Calculated properties

compound & space group & system & functional & remark & surface energy per unit area [J/m²] \\
\hline
CuAl₄As₃TeSe(001) surface & Imm2 & - & r2SCAN & - & 0.35 \\
Ag₂ZnSiS₄(010) surface & Pc & - & r2SCAN & - & 0.28 \\
TiTaReOs(123̄8) surface & R3̄m & - & r2SCAN & - & 3.54 \\
BaMg₄SnSb₂(101̄7) surface & R3̄m & - & r2SCAN & - & 0.57 \\
Ag₃Sn₂Si₃P₆(100) surface & I4̄3m & - & r2SCAN & may be polar & 0.94 \\
α-NbO₂(130) surface & - & - & r²SCAN+rVV10 & - & 1.51 \\
monoclinic FeNbO₄(011) surface & P2/c & - & r²SCAN+U & - & 1.08 \\
AlGe₂Si₂As(011̄3) surface & P3m1 & - & r2SCAN & may be polar & 1.30 \\
Mo₂Zn₃Ga(101̄3) surface & P6₃/mmc & - & r2SCAN & - & 1.82 \\
Nd3MoCr2B12 & C2/m & (111) surface & r2SCAN & - & 2.43 \\
Mo₂TcC(101̄7) surface & R3̄m & - & r2SCAN & - & 2.15 \\
BaMg₂N₂(011̄1) surface & P3̄m1 & - & r2SCAN & - & 0.58 \\
Be₃V₂O₈(112̄0) surface & R3 & - & r2SCAN & may be polar & 1.04 \\
Zr₃NbN₂(120) surface & Amm2 & - & PBEsol & - & 2.24 \\
KHg & P-1 & (001) surface & r2SCAN & - & 0.22 \\
Mg₂Rh₃Sb(213̄1) surface & R3̄m & - & PBEsol & - & 1.43 \\
MgAl₃(100) surface & Pm3̄m & - & r2SCAN & - & 0.96 \\
Mo₃Sb₅Te₂(101) surface & I4/mmm & - & r²SCAN+rVV10 & may be polar & 1.34 \\
LiIn₂Ga₄(110) surface & Fmmm & - & r2SCAN & - & 0.60 \\
SrCu₂O₄(011) surface & Fmmm & - & r²SCAN+rVV10 & - & 0.56 \\
NaLiTlBi(100) surface & P4/nmm & - & r2SCAN & - & 0.36 \\
Sc₃ZrAu₄(321) surface & Im3̄m & - & r2SCAN & - & 1.37 \\
CsIn₂Sb₂(112̄1) surface & P3̄m1 & - & r²SCAN+rVV10 & - & 0.38 \\
pyrochlore-type WO₃(111) surface & - & - & r²SCAN+U & may be polar & 2.11 \\